Simulation summary

Compound	Case	Theory	Remark	Minimum bond length from adsorbed-species oxygen to surface silicon [Å]
O* on Si-terminated tetragonal WSi2(112) with additional Si preadsorbed at a coverage of 16.9 nm⁻²	1.24 nm² cell	rev-vdW-DF2	the surface itself rearranges; the layer rearranges into a lower form than its reference; the layer has a lower arrangement that the search missed	1.69